Computed values

hydroxyl-covered (1̄11) face of monoclinic-phase HfO₂ with 2.3 singly coordinated and 2.3 bridging OH species per nm², reaction [C4H9S]* + MoO2Cl2 → Cl* + [C4H9S]MoO2Cl at a full inhibitor layer of butanethiol (bound by BuSH + OH* → C4H9S* + H2O; 3.8 per nm²), 1.31 nm² slab cell, gas phase at 10 Pa; transition-state theory on optB88-vdW//r2SCAN+rVV10 (remark: not checked against measurements; in the adsorbed product the ligand only bridges to the surface; with estimated vibrations); −kB d ln k_des/d(1/T) of the gaseous product at 400 °C 1.58 eV; log10 of the desorption rate constant of the gaseous product in s⁻¹ at 400 °C 6.8